* Dy₂Al₃Ge₄ (space group Cmce, #64): DFT (r2SCAN) states at the Fermi level 0.23 per eV per atom
* ZrTi2Fe (space group P4/mmm): DFT (r2SCAN) states at the Fermi level 1.14 per eV per atom
* Hf₂ZrGa₂ (space group P4/mbm, #127): DFT (r2SCAN) states at the Fermi level 0.69 per eV per atom
* HfZrTi (space group P6₃/mmc, #194): DFT (r2SCAN) states at the Fermi level 0.74 per eV per atom